At the RPBE//rev-vdW-DF2 level, the dissociation of adsorbed CH3CH(CH3)CH(CH3)CH3 into adsorbed CH3CH(CH3)C(CH3)CH3 and H on Ru(10-15) (remark: not checked against measurements) shows a reaction energy (each species adsorbed separately) of 0.04 eV.
At the rev-vdW-DF2 level, the conversion of adsorbed Mo(OH)Cl3 and adsorbed hydrogen into adsorbed MoCl3 and adsorbed H2O on Mo(110) (remark: this method puts whole depositions too far uphill) shows a reaction energy (each species adsorbed separately) of 1.84 eV.